compound; case; method; remark; thermochemical threshold at 0 K [eV]
gas-phase dissociative electron attachment e⁻ + Ir(EtCp)(CO)2 → Ir(CO)2⁻ + EtCp; -; B2GP-PLYP-D3(BJ)//ωB97X-D3(BJ); not checked against measurements; 2.08
dissociative electron capture by gaseous C2HF3 to form the CF2⁻ anion and neutral CHF; parent molecule: trifluoroethylene; CCSD(T)//ωB97X-D3(BJ); not checked against measurements; 4.39